Simulation summary

Tm on BeTe(110) was studied in r2SCAN with HSE06 band edges (remark: this method failed a lab check: a barrier's change between two contacts on one III–V crystal; this method failed a lab check: a barrier's change between two nitrides or other such compounds on Si or Ge; 4f levels left out), where its n-type SBH equals 0.94 eV and its p-type SBH equals 1.47 eV.
Within r2SCAN with HSE06 band edges, an Ag/Ga2AsP(001) stack (remark: this method failed a lab check: a barrier's change between two contacts on one III–V crystal; this method failed a lab check: a barrier's change between two nitrides or other such compounds on Si or Ge) is found to have an n-type SBH of 1.18 eV and a p-type SBH of 0.62 eV.
Cu2O(111) with a NiAl(110) overlayer was studied in r2SCAN+rVV10 with HSE06 band edges, where its n-type SBH equals 0.88 eV.
Within r2SCAN with hybrid band edges, the Sr0.9Al0.1O1.05–GaN interface (remark: a learned potential made the glass; this method failed a lab check: barrier for electrons) is found to have a conduction band discontinuity (barrier for electrons) of 1.316 eV.
ZrSi2 on O-terminated diamond(110) was studied in r2SCAN with HSE06 band edges (remark: this method failed its lab check), where its n-type SBH equals 3.63 eV and its p-type SBH equals 1.67 eV.
Within r2SCAN+rVV10 with HSE06 band edges, Fm-3m NiSi2(111) on R3m InGaZnO4(11-20) (remark: this method failed a lab check: a barrier's change between two metals on one substrate) is found to have an n-type SBH of -0.13 eV and a p-type SBH of 3.12 eV.
the Ta2C(0001) [P-3m1]/GaSe(0001) [P-6m2] interface was studied in r2SCAN+rVV10 with HSE06 band edges (remark: this method failed a lab check: a barrier's change between two metals on one substrate), where its n-type SBH equals 1.44 eV and its p-type SBH equals 0.34 eV.
LaNi3 on Ge(111) was studied in r2SCAN with HSE06 band edges (remark: this method failed its lab check), where its n-type SBH equals 0.56 eV and its p-type SBH equals 0.09 eV.
Within r2SCAN with HSE06 band edges, a TiN/InP(001) stack (remark: this method failed a lab check: a barrier's change between two contacts on one III–V crystal; this method failed a lab check: a barrier's change between two nitrides or other such compounds on Si or Ge) is found to have an n-type SBH of 0.33 eV and a p-type SBH of 1.01 eV.
a Nb/CdS(0001) stack was studied in r2SCAN with HSE06 band edges (remark: this method failed a lab check: a barrier's change between two contacts on one III–V crystal; this method failed a lab check: a barrier's change between two nitrides or other such compounds on Si or Ge), where its n-type SBH equals -0.18 eV and its p-type SBH equals 2.35 eV.
Fd-3m TiW(100) [bcc (100)] on P41212 SiO2(001) was studied in r2SCAN+rVV10 with HSE06 band edges (remark: this method failed a lab check: a barrier's change between two metals on one substrate), where its n-type SBH equals 2.99 eV and its p-type SBH equals 4.57 eV.
Within r2SCAN with HSE06 band edges, a Sc2Pt/3C-SiC(001) stack (remark: this method failed its lab check) is found to have an n-type SBH of 0.26 eV and a p-type SBH of 1.96 eV.
the TaNi2(001) [I4/mmm]/SnS2(0001) [P-3m1] interface was studied in r2SCAN+rVV10 with HSE06 band edges (remark: this method failed a lab check: a barrier's change between two metals on one substrate), where its n-type SBH equals 0.90 eV and its p-type SBH equals 1.38 eV.
Within r2SCAN+rVV10 with HSE06 band edges, the Cu2SnTe3(121) [Imm2]/Ta2O5(100) [C2/c] interface (remark: this method failed a lab check: a barrier's change between two metals on one substrate) is found to have an n-type SBH of 0.29 eV and a p-type SBH of 4.40 eV.
Within r2SCAN+rVV10 with HSE06 band edges, corundum-structured Al2O3(11−20) with a Mo(110) overlayer is found to have an n-type SBH of 3.07 eV.
Within r2SCAN+rVV10 with HSE06 band edges, the TiN(100) [Fm-3m]/ZnGeP2(110) [I-42d] interface (remark: this method failed a lab check: a barrier's change between two metals on one substrate) is found to have an n-type SBH of 1.44 eV and a p-type SBH of 0.42 eV.